First-principles data

| Crystal | Case | Theory | Remark | QTAIM charge of the Zr atom [e] | Total Bader charge of the ligands [e] | Outward displacement Δz of the zirconium atom [Å] | Shortest surface bond of the Zr atom [Å] | Remaining back-bond count of the Zr atom to the surface |
|---|---|---|---|---|---|---|---|---|
| β-ZrF4(100) | top Zr atom (originally bonded to 6 F) carrying 2 acac (the surface has 2 F fewer), 1.54 nm² cell | r2SCAN+rVV10 | crowded by its periodic images | 2.87 | -1.10 | -0.02 | 2.08 | 5 |